Simulation summary

compound, symmetry, case, theory, remark, result
reaction Ni(EtCp)* → Ni* + (EtCp)* on Ni/Si-terminated NiSi(010) (axes b < a < c), -, -, harmonic transition-state theory on RPBE//rev-vdW-DF2, -, "log10 of the forward rate constant in s⁻¹ at 200 °C 5.0; log10 of the forward rate constant in s⁻¹ at 300 °C 6.4; log10 of the forward rate constant in s⁻¹ at 400 °C 7.4; log10 of the reverse rate constant in s⁻¹ at 300 °C, per site at unit coverages 5.6"
PtCu3, "Pm-3m, #221", "mode I cleavage on (100), L12 structure, cut between atomic planes 1.84 Å apart, with Cu and Pt outermost on one side and Cu on the other", DFT (r2SCAN), -, cohesive stress at a rigid separation of 1.4 Å 14.2 GPa; cohesive stress at a rigid separation of 1.9 Å 7.58 GPa; cohesive stress at a rigid separation of 2.6 Å 3.09 GPa; cohesive stress at a rigid separation of 3.6 Å 0.75 GPa
In2O3 in the amorphous phase, -, "O atom (bonded to 4 In at 2.10 to 2.28 Å), defect-free, quenched sample 7", DFT (r2SCAN), such values missed their lab check; a learned potential made the glass, ¹⁷O C_Q -1.72 MHz; EFG asymmetry parameter η 0.21
amorphous Ga2O3, -, "reaction Ga-O + H2S → Ga-SH + H-O of one molecule with one Ga-O bond, at one 1.88 Å bond picked as typical, with the attacked Ga bonded to 4 O, and the leaving O to 3 Ga at angles of 123° and 136° to the bond", rev-vdW-DF2 on r²SCAN+rVV10 geometries, the same calculation in r2SCAN+rVV10 missed its lab check on reaction energies; a learned potential made the glass; other bonds change too; the search is unsure in glasses with a metal; the molecule falls apart with no barrier; includes a lasting rearrangement of the glass, reaction energy relative to the gas-phase molecule and the pristine glass (negative = exothermic) 1.84 eV